r2SCAN gives SrBi2O6 (space group P-31m) a theoretical density of 6.92 g/cm^3, an energy relative to the most stable decomposition products of 21 meV per atom and an atomization energy per atom of 4.09 eV/atom.